Calculated properties

V2Au [C2/m]; DFT-r2SCAN; volume scaling exponent of the magnetic moment 5.68; incompressibility K 153 GPa